When Y₄GePTe₂ in #65 is calculated with optB88-vdW, the calculated band gap is 0.00 eV.

When In₂AsP in #123 ((1,1) superlattice) is calculated with SOGGA, the calculated band gap is 0.00 eV.

We ran optPBE-vdW on AlSbGa2Se4Te2 in R3m (2 + 2 superlattice) (remark: doubtful) and found that its calculated band gap is 0.00 eV.

When TiZrSeTe₃ in #6 is calculated with r²SCAN+rVV10, the calculated band gap is 0.00 eV.